Computed values

interstitial H at the Σ3 (111)[1-10] symmetric tilt grain boundary in diamond-cubic Si (most stable interstitial site, charge -1, one solute atom per 1.16 nm²) was studied in DFT (r2SCAN) (remark: not checked against measurements; no finite-size charge correction), where its E_seg relative to an interstitial site in bulk Si (negative if bound) equals -0.19 eV.